DFT results

According to PET-OMat-S (machine-learned potential), Ni<sub>3</sub>Pt<sub>4</sub>W<sub>2</sub> (space group C2/m, monoclinic) (remark: without LO-TO splitting) has a maximum zone-center phonon frequency (no LO-TO splitting) of 222 cm-1.